Calculated properties

[PET-OMAD-S (machine-learned potential)] Pt3Ag2Cu (space group P-3m1): formation energy = -0.07 eV/atom
[PBEsol+SOC] TiSi4C5 (space group P3m1) (remark: doubtful: it includes the strain energy of another functional's geometry): formation energy = -0.19 eV/atom
[v2-sregTM] Fe2Rh intermetallic (space group Fd-3m): magnetic moment = 1.47 μB/atom
[DFT-PBEsol] ZnScZr2 intermetallic (space group P4mm): bulk modulus = 87 GPa